Calculated properties

PBEsol on r2SCAN geometries gives substitutional V solute on the Ru site at a coherent (101̄2) twin boundary in ruthenium (Ru) (space group P6₃/mmc, hexagonal) (remark: not checked against measurements) an E_seg at the tighter in-plane site of the fault, negative for binding of -0.391 eV.